Simulation summary

r²SCAN run on Ba-doped tetragonal (P42/nmc) Hf0.5Zr0.5O2 with Ba on 3.12% of cation sites and compensating vacancies on 1.56% of O sites, in-plane lattice fixed to the polar phase's (111) plane at +1% biaxial strain, most stable orientation of this phase, one Zr16Hf15BaO63 special quasirandom structure (remark: not checked against measurements; the tetragonal cell is distorted, and is tetragonal only on average) finished: mean optical permittivity = 4.88
r2SCAN+rVV10 run on a-Si3N4 slab terminated by NH2 (4.3 nm⁻²) and NH (4.3 nm⁻²), reaction N-H* + Ru(EtCp)2 → N-Ru(EtCp)* + EtCpH (Ru(EtCp)2 = bis(ethylcyclopentadienyl)ruthenium) at a full inhibitor layer of HCOOH (bound by HCOOH + NH2* → CHO2* + NH3; 4.3 per nm²), less one molecule per cell,, supercell area of 1.16 nm² (remark: an unconfirmed saddle; one patch of a glass that a learned potential made; the slab has a lower form) finished: reacting H-C distance at the transition state = 1.32 Å, reacting Ru-N distance at the transition state = 2.19 Å, reacting N-H distance at the transition state = 1.39 Å, reacting Ru-C distance at the transition state (shortest of 5) = 2.24 Å, reacting Ru-C distance at the transition state (longest of 5) = 3.19 Å